Relaxed structures from a DFT study of Si on C's site near the interface of SiO2 on the polar faces of 4H-SiC (model 3)

They can include metastable forms and reference structures, such as a clean host or a free molecule. Learned potentials proposed many of the starting structures, and made any amorphous part.

A periodic cell (C90H8O62Si120), relaxed in HSE06:
280
Lattice="11.0972 0 0 -0.4268 11.089 0 -0.2774 0.1456 26.3739" pbc="T T T"
C 3.286 7.471 0.546
C 4.124 4.499 0.59
C 0.033 0.067 0.716
C 8.03 0.79 0.672
C 5.03 1.527 0.697
C 1.954 2.203 0.697
C 10.126 3.019 0.732
C 7.134 3.765 0.678
C 1.153 5.23 0.739
C 6.31 6.707 0.748
C 0.327 8.174 0.749
C 5.501 9.645 0.667
C 9.295 5.97 0.79
C 8.489 8.982 0.774
C 2.409 10.421 0.798
Si 3.713 2.758 1.216
Si 9.77 1.269 1.273
Si 6.736 2.028 1.311
Si 0.726 3.507 1.328
Si 8.846 4.247 1.325
Si 5.847 4.982 1.297
Si 2.869 5.74 1.252
Si 8.023 7.206 1.331
Si 5.011 7.937 1.286
Si 2.043 8.648 1.299
Si 10.201 9.446 1.337
Si 4.181 10.886 1.273
Si -0.106 6.465 1.361
Si 7.165 10.182 1.36
Si 1.63 0.577 1.567
C 3.724 2.767 3.148
C 9.729 1.279 3.202
C 6.726 2.022 3.199
C 0.748 3.51 3.221
C 8.855 4.241 3.217
C 5.859 4.981 3.186
C 2.891 5.729 3.164
C -0.096 6.472 3.248
C 8.011 7.216 3.217
C 5.012 7.936 3.184
C 2.072 8.637 3.167
C 10.133 9.42 3.197
C 7.154 10.162 3.231
C 4.16 10.887 3.193
C 1.619 0.585 3.345
Si 0.77 9.877 3.68
Si 6.291 0.298 3.843
Si 8.438 2.512 3.837
Si 5.437 3.259 3.812
Si 2.463 4.003 3.819
Si 7.573 5.476 3.832
Si 4.587 6.214 3.824
Si 6.722 8.429 3.84
Si 3.745 9.16 3.843
Si 3.34 1.059 3.872
Si 0.313 1.807 3.897
Si 10.566 4.748 3.857
Si 1.622 6.944 3.853
Si 9.716 7.704 3.863
Si 8.868 10.651 3.858
C 6.271 0.302 5.737
C 8.435 2.516 5.735
C 5.458 3.27 5.714
C 2.473 3.986 5.728
C 7.567 5.462 5.729
C 4.597 6.21 5.726
C 6.739 8.42 5.738
C 3.809 9.149 5.747
C 3.369 1.099 5.763
C 0.297 1.871 5.781
C 10.565 4.773 5.752
C 1.64 6.885 5.754
C 9.671 7.658 5.761
Si 0.759 9.907 5.836
C 8.789 10.669 5.757
Si 6.722 2.025 6.347
Si 5.872 4.981 6.349
Si 9.708 1.291 6.382
Si 3.774 2.797 6.369
Si 0.749 3.566 6.385
Si 8.864 4.247 6.354
Si 2.908 5.684 6.376
Si -0.094 6.485 6.386
Si 7.989 7.17 6.367
Si 5.054 7.919 6.372
Si 7.108 10.158 6.369
Si 4.156 10.894 6.38
Si 1.664 0.806 6.495
Si 2.223 8.497 6.504
Si 9.896 9.357 6.505
C 6.72 2.018 8.232
C 8.874 4.251 8.238
C 5.866 4.984 8.239
C 9.715 1.283 8.258
C 3.739 2.779 8.257
C 0.765 3.53 8.281
C 2.892 5.72 8.275
C -0.087 6.485 8.279
C 8.01 7.199 8.258
C 5.017 7.926 8.268
C 7.144 10.139 8.264
C 4.155 10.891 8.265
C 1.613 0.604 8.369
C 2.07 8.645 8.373
C 10.098 9.413 8.375
Si 7.159 3.752 8.835
Si 10.982 0.067 8.945
Si 8.005 0.781 8.863
Si 5.003 1.537 8.875
Si 10.15 3.009 8.876
Si 4.161 4.488 8.899
Si 1.184 5.251 8.921
Si 9.301 5.983 8.884
Si 6.312 6.706 8.879
Si 5.436 9.655 8.892
Si 2.459 10.407 8.931
Si 2.049 2.318 8.966
Si 3.33 7.418 8.973
Si 0.327 8.197 8.961
Si 8.411 8.907 8.968
C 8.002 0.768 10.736
C 7.163 3.755 10.699
C 4.991 1.536 10.759
C 10.151 2.996 10.756
C 4.148 4.49 10.791
C 1.178 5.252 10.821
C 9.319 5.988 10.77
C 6.319 6.714 10.755
C 5.436 9.65 10.777
C 2.452 10.411 10.824
C 10.98 0.071 10.854
C 2.05 2.31 10.861
C 3.309 7.423 10.868
C 0.335 8.215 10.879
C 8.437 8.9 10.867
Si 6.721 2.022 11.281
Si 8.882 4.25 11.309
Si 5.876 4.985 11.311
Si 1.605 0.569 11.448
Si 9.664 1.298 11.432
Si 0.736 3.529 11.426
Si 5.03 7.918 11.408
Si 7.145 10.142 11.401
Si 4.168 10.894 11.4
Si 3.767 2.785 11.487
Si 2.875 5.699 11.495
Si -0.087 6.485 11.473
Si 8.02 7.154 11.454
Si 2.051 8.699 11.504
Si 10.143 9.442 11.526
C 6.715 2.003 13.09
C 8.908 4.262 13.13
C 5.856 4.993 13.124
C 1.604 0.6 13.329
C 0.705 3.531 13.303
C 5.033 7.888 13.277
C 7.136 10.118 13.272
C 4.19 10.891 13.282
C 9.607 1.311 13.356
C 2.864 5.68 13.449
C -0.062 6.497 13.39
C 8.027 7.108 13.376
C 2.083 8.731 13.437
C 3.799 2.79 13.462
C 10.152 9.469 13.483
Si 6.323 0.343 13.777
Si 0.236 1.806 13.845
Si 3.359 1.032 13.925
Si 8.281 2.663 13.854
Si 5.652 3.308 13.89
Si 10.51 4.771 13.893
Si 7.537 5.268 13.881
Si 4.635 6.145 13.868
Si 6.743 8.357 13.852
Si 1.65 7.005 14.042
Si 9.715 7.691 14.021
Si 3.859 9.169 13.97
Si 8.775 10.671 14.001
Si 2.388 3.92 14.05
Si 0.805 10.003 14.072
C 7.165 3.734 15.099
O 6.449 0.569 15.39
O 3.417 0.849 15.546
O 0.085 1.877 15.456
O 10.202 4.843 15.522
O 4.86 5.943 15.477
H 9.701 7.663 15.502
O 6.714 8.257 15.476
O 4.235 9.148 15.598
O 8.456 10.686 15.633
O 2.046 3.639 15.679
O 1.766 7.208 15.678
O 1.007 10.256 15.716
H 7.171 3.729 16.183
Si 1.007 2.655 16.521
Si 5.556 8.748 16.493
Si 7.109 11.108 16.45
Si 2.389 0.177 16.596
Si 10.512 4.892 17.105
Si 4.71 6.053 17.071
Si 1.861 6.766 17.23
O 1.695 1.455 17.337
O 6.302 9.956 17.275
O 7.912 1.204 17.459
O -0.001 3.439 17.511
O 0.59 5.878 17.502
O 3.176 5.888 17.486
O 5.217 7.535 17.504
O 5.501 4.861 17.793
O 2.711 10.539 17.813
O 9.327 5.501 18.03
O 1.823 7.859 18.419
Si 7.603 1.669 18.951
O 7.034 3.178 18.994
Si 5.725 4.101 19.197
Si 9.626 6.281 19.447
O 10.51 7.656 19.429
Si 2.581 10.536 19.425
O 4.47 3.175 19.625
O 6.533 0.685 19.677
Si 0.911 8.225 19.719
O 8.997 1.61 19.77
O 1.16 9.833 19.84
O 3.835 9.623 19.913
O 8.175 6.697 20
O 3.066 0.942 20.059
O 5.992 5.218 20.329
O 10.407 5.188 20.368
O 5.879 7.869 20.509
Si 3.849 2.181 20.754
Si 6.775 6.555 20.779
Si 4.78 8.939 21.03
O 1.363 7.625 21.164
Si 6.283 0.605 21.287
Si 9.056 1.686 21.375
O 5.029 1.542 21.662
O 2.926 3.05 21.746
O 5.588 10.163 21.735
O 9.436 3.176 21.817
Si 10.36 4.491 21.821
O 10.116 0.644 21.987
O 7.604 1.244 21.966
O 3.815 8.135 22.034
O 2.801 5.698 22.071
Si 2.477 7.273 22.282
O 0.704 4.148 22.431
O 7.117 6.373 22.353
Si 2.304 4.257 22.611
O 9.643 5.537 22.798
O 8.744 9.626 23.238
Si 8.25 5.987 23.426
Si 9.494 11.05 23.429
O 2.034 7.58 23.846
O -0.132 11.034 24.092
O 2.716 4.197 24.191
O 8.652 7.276 24.293
Si 8.041 8.737 24.391
O 9.02 0.815 24.452
O 7.751 4.916 24.497
O 6.436 8.625 24.489
O 5.279 4.102 24.612
O 7.16 2.429 24.671
O 4.108 6.394 24.728
O 3.96 9.11 24.676
O 5.955 11.109 24.672
Si 3.195 7.713 25.024
Si 3.927 4.818 25.095
Si 7.595 0.987 25.193
Si 6.759 3.871 25.2
Si 5.382 9.676 25.183
Si 0.816 0.424 25.532
O 1.344 2.003 25.67
O 8.498 9.438 25.763
O 1.749 10.6 25.764
H 4.767 1.651 25.973
H 9.878 3.187 26.008
H 0.82 5.372 26.016
H 6.05 6.85 26.028
H 0.038 8.303 26.025
H 9.053 6.128 26.075

A periodic cell (C181H16O124Si239, charge +2), relaxed in HSE06:
560
Lattice="10.6704 11.089 0 -11.524 11.089 0 -0.2774 0.1456 26.3739" pbc="T T T"
C 3.298 7.449 0.539
C 4.121 4.479 0.603
C 3.701 15.6 0.591
C 2.846 18.588 0.587
C -0.968 3.008 0.737
C 1.154 5.211 0.746
C 0.332 8.158 0.733
C 5.508 9.635 0.677
C -5.59 9.655 0.672
C -0.385 11.151 0.703
C -3.483 11.881 0.661
C 7.603 11.873 0.679
C -6.491 12.611 0.708
C 4.604 12.617 0.692
C 1.532 13.295 0.683
C -1.393 14.11 0.725
C -4.392 14.848 0.685
C 6.712 14.854 0.673
C 0.731 16.325 0.737
C 0.038 0.056 0.757
C 1.959 2.18 0.757
C -1.802 5.961 0.794
C -4.787 6.714 0.751
C 6.316 6.699 0.768
C -2.605 8.971 0.777
C 8.514 8.979 0.815
C -8.687 10.417 0.838
C 2.416 10.413 0.789
C -2.226 17.06 0.791
C -0.092 19.269 0.795
Si 2.872 5.722 1.248
Si -7.808 13.832 1.24
Si 3.29 13.856 1.202
Si 0.726 3.49 1.342
Si -2.249 4.237 1.321
Si -3.073 7.2 1.33
Si -6.087 7.949 1.288
Si 5.014 7.928 1.288
Si 2.052 8.631 1.264
Si -0.885 9.439 1.31
Si -3.922 10.186 1.347
Si -6.911 10.886 1.283
Si 4.19 10.883 1.259
Si 9.343 12.349 1.278
Si -1.747 12.359 1.256
Si -4.783 13.113 1.307
Si 6.312 13.117 1.303
Si 0.304 14.602 1.314
Si -2.678 15.335 1.317
Si -5.679 16.062 1.303
Si 5.423 16.074 1.289
Si 2.443 16.843 1.253
Si -3.494 18.293 1.346
Si -0.105 6.449 1.351
Si 7.175 10.178 1.364
Si -0.531 17.554 1.364
Si 1.602 19.755 1.375
Si -1.296 20.538 1.408
Si 1.213 11.67 1.544
Si -9.901 11.633 1.627
C 2.074 8.617 3.144
C 3.296 13.864 3.142
C 0.747 3.492 3.235
C -2.244 4.232 3.217
C 2.891 5.712 3.168
C -0.096 6.454 3.248
C -3.083 7.212 3.222
C -6.084 7.946 3.192
C 5.008 7.931 3.195
C -0.949 9.407 3.189
C -3.922 10.161 3.231
C 7.162 10.159 3.24
C -6.923 10.885 3.201
C 4.162 10.887 3.189
C -1.783 12.366 3.195
C 9.3 12.362 3.203
C -4.789 13.106 3.2
C 6.297 13.109 3.196
C -7.796 13.84 3.168
C 0.326 14.603 3.213
C -2.667 15.327 3.215
C -5.665 16.061 3.196
C 5.433 16.074 3.184
C 2.461 16.831 3.169
C -0.524 17.557 3.248
C -3.508 18.304 3.233
C 1.201 11.676 3.328
C 1.614 19.761 3.263
C -1.348 20.518 3.286
C -9.908 11.631 3.418
Si 0.796 9.879 3.622
Si 2.461 3.983 3.822
Si -3.523 5.468 3.825
Si 4.585 6.203 3.821
Si 1.621 6.924 3.833
Si -1.374 7.69 3.846
Si -4.374 8.431 3.833
Si 6.721 8.43 3.838
Si 3.735 9.162 3.815
Si -2.202 10.648 3.832
Si -5.217 11.385 3.837
Si 5.871 11.385 3.838
Si -3.08 13.599 3.829
Si 8.01 13.592 3.833
Si -6.084 14.337 3.816
Si 5.011 14.351 3.803
Si 2.036 15.106 3.812
Si -0.958 15.838 3.85
Si -3.948 16.563 3.833
Si 4.159 17.31 3.82
Si 0.308 1.786 3.907
Si -0.534 4.724 3.855
Si -7.353 9.169 3.857
Si 8.876 10.651 3.871
Si -8.177 12.13 3.885
Si 2.921 12.158 3.854
Si -0.105 12.904 3.88
Si 1.184 18.041 3.865
Si -1.799 18.791 3.876
Si 0.339 20.975 3.946
C 2.467 3.956 5.729
C -3.526 5.457 5.725
C 4.581 6.201 5.725
C 1.62 6.857 5.745
C -4.37 8.422 5.736
C 6.706 8.429 5.736
C 3.699 9.178 5.736
C -2.19 10.643 5.749
C -5.21 11.381 5.735
C 5.859 11.377 5.735
C -3.08 13.598 5.731
C 8.004 13.59 5.733
C -6.078 14.335 5.718
C 5.028 14.36 5.708
C 2.039 15.114 5.723
C -0.961 15.866 5.747
C -3.949 16.563 5.731
C 4.163 17.311 5.721
C 0.317 1.775 5.787
C -0.53 4.716 5.752
C -1.403 7.64 5.756
C -7.354 9.171 5.754
Si 0.789 9.94 5.783
C 8.859 10.645 5.763
C -8.187 12.118 5.771
C 2.939 12.198 5.755
C -0.12 12.973 5.772
C 1.182 18.051 5.76
C -1.815 18.798 5.767
C 0.331 20.989 5.819
Si 6.291 13.109 6.346
Si 5.434 16.076 6.347
Si 0.756 3.49 6.387
Si -2.24 4.224 6.356
Si 2.909 5.64 6.381
Si -0.103 6.415 6.397
Si -3.133 7.157 6.373
Si -6.091 7.934 6.372
Si 5.029 7.901 6.381
Si -3.969 10.133 6.382
Si 7.149 10.15 6.371
Si -6.924 10.882 6.386
Si 4.157 10.911 6.387
Si -9.913 11.633 6.407
Si -1.795 12.395 6.39
Si 9.282 12.365 6.384
Si -4.792 13.11 6.351
Si -7.772 13.836 6.372
Si 3.338 13.916 6.367
Si 0.325 14.677 6.384
Si -2.656 15.339 6.354
Si -5.65 16.058 6.35
Si 2.461 16.829 6.374
Si -0.528 17.578 6.388
Si -3.517 18.285 6.369
Si 1.612 19.762 6.411
Si -1.386 20.509 6.414
Si 2.199 8.391 6.548
Si 1.235 11.93 6.514
Si -1.222 9.271 6.567
C -2.227 4.241 8.235
C -4.798 13.104 8.23
C 6.289 13.104 8.227
C -7.787 13.852 8.25
C -2.649 15.339 8.234
C -5.661 16.07 8.234
C 5.437 16.075 8.231
C -3.512 18.292 8.247
C 0.762 3.505 8.273
C 2.885 5.709 8.27
C -0.09 6.463 8.28
C -3.084 7.197 8.254
C -6.083 7.933 8.258
C 5.002 7.928 8.261
C -3.932 10.135 8.261
C 7.151 10.137 8.255
C -6.929 10.888 8.263
C 4.155 10.891 8.261
C -9.918 11.64 8.297
C -1.8 12.37 8.258
C 9.287 12.365 8.257
C 3.309 13.875 8.251
C 0.339 14.622 8.277
C 2.459 16.821 8.264
C -0.517 17.575 8.276
C 1.61 19.766 8.297
C -1.382 20.511 8.301
C 2.046 8.646 8.364
C -0.971 9.404 8.376
C 1.189 11.695 8.368
Si -4.362 14.839 8.836
Si 6.727 14.837 8.835
Si 2.043 2.274 8.924
Si -0.952 2.994 8.877
Si 4.16 4.47 8.898
Si 1.182 5.22 8.925
Si -1.802 5.963 8.89
Si -4.797 6.705 8.876
Si -5.659 9.654 8.892
Si 5.445 9.658 8.889
Si -8.64 10.401 8.92
Si 2.465 10.415 8.937
Si 10.561 11.145 8.934
Si -3.512 11.874 8.868
Si 7.58 11.868 8.862
Si -6.516 12.62 8.876
Si 4.575 12.632 8.876
Si -1.371 14.103 8.88
Si 3.728 15.589 8.895
Si 0.754 16.346 8.921
Si -2.221 17.071 8.882
Si -5.207 17.793 8.873
Si 2.879 18.532 8.927
Si -3.08 20.005 8.923
Si 3.334 7.397 8.979
Si 0.324 8.161 8.992
Si -2.693 8.895 8.981
Si -0.536 11.167 8.96
Si 1.624 13.418 8.972
Si -0.098 19.291 8.95
C -3.937 3.752 10.693
C -4.779 6.713 10.746
C -3.517 11.856 10.733
C 7.573 11.856 10.729
C -4.36 14.843 10.694
C -5.206 17.802 10.743
C -0.116 0.066 10.839
C -0.949 2.989 10.751
C 1.177 5.239 10.816
C -1.779 5.981 10.768
C -5.653 9.649 10.768
C 5.439 9.647 10.768
C -8.642 10.407 10.808
C 2.453 10.405 10.82
C -6.528 12.621 10.752
C 4.562 12.624 10.755
C -9.477 13.376 10.826
C -1.371 14.082 10.754
C -7.378 15.572 10.783
C 3.719 15.583 10.783
C 0.75 16.34 10.814
C -2.204 17.074 10.762
C 2.873 18.525 10.831
C -3.07 19.993 10.831
C 3.304 7.42 10.86
C 0.335 8.204 10.887
C -2.651 8.897 10.864
C -0.541 11.155 10.854
C 1.623 13.398 10.858
C -0.09 19.303 10.864
Si -2.218 4.24 11.31
Si -5.222 4.983 11.308
Si -4.802 13.111 11.281
Si 6.294 13.108 11.281
Si -2.642 15.339 11.31
Si -5.649 16.072 11.306
Si 0.737 3.51 11.416
Si -6.075 7.918 11.394
Si 5.032 7.917 11.404
Si -3.95 10.142 11.4
Si 7.154 10.137 11.387
Si -6.928 10.892 11.393
Si 4.173 10.893 11.4
Si -9.919 11.648 11.44
Si -1.859 12.387 11.438
Si 9.237 12.38 11.428
Si 0.31 14.62 11.428
Si -3.498 18.248 11.438
Si 2.872 5.689 11.496
Si -0.088 6.469 11.482
Si -3.078 7.146 11.455
Si -9.048 8.701 11.495
Si 2.052 8.697 11.514
Si -0.949 9.439 11.539
Si 1.182 11.658 11.453
Si -7.763 13.863 11.475
Si 3.341 13.877 11.489
Si 2.445 16.797 11.482
Si -0.513 17.574 11.469
Si -1.375 20.529 11.517
C -2.19 4.257 13.127
C -5.24 4.991 13.117
C -4.808 13.089 13.085
C 6.288 13.089 13.085
C -2.616 15.349 13.127
C -5.669 16.08 13.114
C 0.708 3.522 13.289
C -6.067 7.885 13.259
C 5.031 7.884 13.268
C -3.958 10.114 13.264
C 7.14 10.111 13.257
C -6.908 10.886 13.269
C 4.192 10.888 13.278
C -9.919 11.683 13.316
C 1.18 11.687 13.327
C 9.181 12.394 13.348
C 0.279 14.621 13.299
C 2.864 5.676 13.442
C -0.062 6.489 13.39
C -3.07 7.105 13.369
C -9.014 8.729 13.423
C 2.083 8.728 13.436
C -1.915 12.398 13.355
C -7.728 13.874 13.446
C 2.438 16.772 13.434
C -0.489 17.585 13.383
C -3.496 18.198 13.357
C -0.944 9.466 13.485
C 3.373 13.879 13.456
C -1.369 20.555 13.471
Si 0.237 1.799 13.839
Si -4.358 8.354 13.844
Si 6.744 8.355 13.843
Si -5.204 11.427 13.769
Si 5.902 11.426 13.774
Si -0.189 12.897 13.847
Si -2.816 2.657 13.852
Si -0.586 4.76 13.893
Si -3.561 5.263 13.879
Si 4.634 6.14 13.867
Si -8.165 12.116 13.916
Si 2.936 12.12 13.926
Si -3.244 13.752 13.854
Si -5.875 14.394 13.881
Si 5.226 14.394 13.886
Si -1.015 15.861 13.896
Si -3.988 16.357 13.873
Si 4.207 17.232 13.861
Si 2.387 3.912 14.044
Si 1.651 7 14.046
Si -1.383 7.686 14.023
Si -7.24 9.165 13.961
Si 3.861 9.166 13.97
Si -2.323 10.67 14.003
Si 8.778 10.665 13.994
Si 1.962 15.012 14.045
Si 1.224 18.096 14.037
Si -1.81 18.78 14.012
Si -10.29 10 14.065
Si 0.808 10.003 14.077
C -3.932 3.73 15.094
C -4.363 14.825 15.091
O 0.085 1.872 15.447
O -5.084 11.648 15.378
O 6.039 11.653 15.384
O -0.898 4.832 15.516
O -6.238 5.941 15.466
O 4.86 5.932 15.471
H -1.402 7.658 15.503
O 6.713 8.249 15.463
O -4.388 8.254 15.464
O -8.105 11.935 15.534
O 2.995 11.932 15.543
O -0.341 12.971 15.454
O -1.33 15.932 15.521
H -1.832 18.754 15.493
O -6.861 9.144 15.585
O 4.24 9.145 15.592
O -2.647 10.686 15.629
O 8.463 10.674 15.623
O 2.044 3.632 15.668
O 1.773 7.207 15.675
O -10.084 10.252 15.705
O 1.009 10.258 15.714
O 1.622 14.732 15.669
O 1.348 18.304 15.667
H -3.929 3.723 16.179
H -4.361 14.819 16.175
Si -3.998 11.108 16.446
Si 1.006 2.649 16.517
Si -5.544 8.743 16.488
Si 5.561 8.74 16.489
Si 7.121 11.099 16.452
Si 0.584 13.751 16.52
Si -9.127 11.261 16.591
Si 1.965 11.268 16.6
Si -0.588 4.887 17.103
Si 4.714 6.042 17.07
Si -1.013 15.987 17.107
Si 4.282 17.135 17.063
Si 1.864 6.761 17.231
Si 1.438 17.861 17.224
O 6.308 9.947 17.267
O -4.799 9.952 17.267
O -9.825 12.538 17.327
O 1.275 12.551 17.33
O -3.639 12.309 17.438
O -0.003 3.433 17.504
O 0.591 5.872 17.487
O 3.179 5.88 17.479
O -5.883 7.529 17.494
O 5.22 7.526 17.495
O 7.505 12.274 17.467
O -0.42 14.536 17.509
O 0.16 16.981 17.482
O 2.747 16.97 17.47
O -8.372 10.537 17.803
O 2.705 10.541 17.819
O -6.014 15.943 17.794
O 5.073 15.941 17.778
O -1.773 5.503 18.021
O -2.189 16.587 18.045
O 1.823 7.853 18.418
O 1.409 18.947 18.416
Si -3.925 12.756 18.941
Si 7.184 12.752 18.955
O -4.472 14.272 19.011
O 6.601 14.255 18.974
Si -5.783 15.197 19.207
Si 5.293 15.178 19.182
Si -1.474 6.276 19.444
O -0.589 7.65 19.427
Si -8.495 10.533 19.418
Si 2.568 10.542 19.433
O -0.999 18.75 19.423
Si -1.894 17.383 19.455
O -7.038 14.275 19.642
O 4.036 14.254 19.608
Si 0.909 8.218 19.718
O -5.001 11.777 19.665
O 6.12 11.764 19.685
O -2.52 12.649 19.735
Si 0.497 19.319 19.716
O -9.919 9.838 19.833
O 1.152 9.827 19.842
O 8.571 12.719 19.788
O -7.245 9.613 19.904
O 3.825 9.636 19.922
O -2.922 6.681 20.011
O -8.429 12.028 20.049
O -3.345 17.821 19.984
O 2.618 12.037 20.067
O -5.112 5.204 20.316
O -0.682 5.177 20.349
O -5.514 16.325 20.327
O -1.132 16.305 20.407
O -5.219 7.849 20.536
O 5.876 7.891 20.481
Si -4.325 6.53 20.785
Si -7.659 13.267 20.758
Si 3.415 13.276 20.75
Si -4.743 17.675 20.762
Si -6.309 8.937 21.036
Si 4.778 8.946 21.027
O 1.368 7.614 21.162
O 0.942 18.725 21.167
Si -5.232 11.693 21.277
Si 5.854 11.695 21.292
Si -2.439 12.718 21.338
Si 8.617 12.807 21.393
O -5.493 10.163 21.73
O 5.581 10.166 21.747
O -6.479 12.633 21.669
O 4.597 12.634 21.654
O 2.506 14.162 21.743
O -1.702 3.218 21.835
Si -0.737 4.507 21.813
O -8.596 14.118 21.754
O -1.999 14.187 21.772
Si -1.161 15.551 21.832
O -3.899 12.323 21.946
O 3.825 8.117 22.026
O -1.408 11.644 21.95
O 9.696 11.79 22.021
O 7.171 12.338 21.981
O 2.806 5.676 22.067
O -7.285 8.167 22.057
O 2.392 16.816 22.096
Si 2.488 7.253 22.27
O -4.4 17.522 22.34
Si 2.05 18.389 22.295
O 0.697 4.132 22.421
O -3.985 6.316 22.36
O 0.291 15.275 22.452
Si 2.296 4.239 22.605
Si 1.891 15.369 22.614
O -1.419 5.597 22.776
O -1.953 16.492 22.853
O -2.306 9.546 23.241
O 8.744 9.68 23.278
Si -2.835 5.946 23.419
Si -1.591 10.991 23.403
Si -3.301 17.101 23.43
Si 9.499 11.1 23.457
O 2.064 7.546 23.846
O 1.591 18.708 23.858
O -0.121 11.022 24.076
O -11.227 11.055 24.127
O 2.689 4.181 24.195
O 2.314 15.298 24.195
O -2.781 18.387 24.245
O -2.53 7.22 24.348
Si -3.062 8.711 24.398
O -2.509 11.826 24.428
Si -3.42 19.829 24.424
O -3.247 4.804 24.461
O -4.669 8.688 24.484
O 8.602 11.96 24.485
O -3.923 16.145 24.549
O 6.503 8.577 24.564
O -6.287 15.056 24.645
O 4.89 15.303 24.602
O 4.14 6.336 24.738
O 4.009 9.054 24.676
O -7.156 9.155 24.7
O 5.992 11.052 24.671
O -5.18 11.178 24.689
O 6.611 13.473 24.69
O -4.218 13.58 24.665
O 3.655 17.535 24.765
Si 3.229 7.664 25.01
Si -7.934 7.764 25.044
Si 3.916 4.762 25.096
Si 3.508 15.95 25.092
Si 5.419 9.632 25.195
Si -5.729 9.725 25.181
Si -3.912 12.095 25.172
Si 7.158 12.067 25.198
Si -4.778 14.966 25.206
Si 6.344 14.955 25.187
Si 0.399 11.508 25.509
Si -10.701 11.493 25.574
O 1.368 1.971 25.734
O 0.922 13.088 25.66
O -2.572 9.401 25.769
O 8.576 9.413 25.811
O -9.356 10.56 25.808
O 1.759 10.595 25.755
H -1.209 3.178 26.014
H 0.821 5.342 26.022
H 6.063 6.839 26.048
H -5.05 6.867 26.03
H 0.037 8.275 26.01
H -6.765 12.741 25.984
H 4.346 12.741 25.968
H -1.645 14.279 26.001
H 0.398 16.472 26.013
H -2.052 6.119 26.078
H -2.476 17.228 26.075
H -0.369 19.429 26.072
